DFT results

Formula & Symmetry & expt. & Functional & Formation energy per atom [eV/atom] \\
\hline
Sr$_{2}$Fe$_{2}$O$_{5}$ & #123 & Sr2Fe2O5 (Ima2): formation enthalpy -509.6 kcal/mol (298 K) & DFT-r2SCAN & -2.36 \\
boron carbide & #8 & B4C (R-3m): formation enthalpy -17.1 kcal/mol (298 K) & r2SCAN+rVV10 & -0.13 \\
LaBe$_{13}$ & #226 & - & r2SCAN+rVV10 & -0.14 \\
Ni$_{3}$In$_{3}$Ga$_{4}$ & #229 & - & DFT-r2SCAN & -0.23 \\
cesium strontium chloride & #63 & - & DFT-r2SCAN & -2.62 \\
K$_{2}$LaBiSe$_{4}$ & #10 & - & HSE06+D3 & -1.49 \\
As$_{3}$POS$_{5}$ & #8 & - & DFT-r2SCAN & -0.42 \\
Lu2SnTe4 & P4122 & - & r2SCAN+rVV10 & -1.15 \\
WCo$_{3}$B$_{2}$ & #166 & - & DFT-r2SCAN & -0.17 \\
FeTiF$_{7}$ & #74 & - & r2SCAN+U & -3.12 \\
CaCu$_{2}$S$_{2}$ & #164 & - & DFT-r2SCAN & -1.10 \\
VCo$_{3}$B$_{2}$ & #191 & - & DFT-PBE & -0.24 \\
MnCoB & Pbam & - & DFT-r2SCAN & -0.37 \\
Li$_{2}$TaSbO$_{6}$ & #13 & - & DFT-r2SCAN & -2.38 \\
WReSiN$_{3}$ & #164 & - & DFT-r2SCAN & -0.67 \\
PdTa2S5 & C2/m & - & DFT-PBE & -0.90 \\
Co$_{3}$MnSe$_{8}$ & #148 & - & DFT-r2SCAN & -0.37 \\
CaOs$_{4}$Al$_{8}$ & #139 & - & DFT-r2SCAN & -0.42 \\
Ba$_{2}$CaBi$_{2}$ & #36 & - & r2SCAN+rVV10 & -1.15 \\
CsTiTe$_{2}$ & #12 & - & DFT-r2SCAN & -1.01 \\
Li2ThSe3 & C2/m & - & rev-vdW-DF2 & -1.52 \\
Ta$_{4}$O$_{5}$ & #65 & - & DFT-r2SCAN & -2.39 \\
Y2Rh3Ge5 & Ibam & - & DFT-r2SCAN & -0.84 \\
Sr$_{2}$FeRuO$_{6}$ & #123 & - & r2SCAN+U & -2.24 \\
Cu$_{2}$CoF$_{9}$ & #164 & - & r2SCAN+U & -1.79 \\
SrPa$_{2}$O$_{6}$ & #164 & - & DFT-HSE06 & -3.72 \\
Rb$_{2}$HgF$_{4}$ & #139 & - & DFT-HSE06 & -2.25 \\
SrCaFe2O6 & Fm-3m & - & r2SCAN+U & -2.21 \\
CrVO$_{3}$ & #155 & - & r2SCAN+U & -2.44 \\
GdAgGe & #189 & - & r2SCAN+rVV10 & -0.69 \\
BaMgPt & #129 & - & DFT-PBE & -0.70 \\
zinc phosphorus trisulfide & #12 & - & HSEsol & -0.53 \\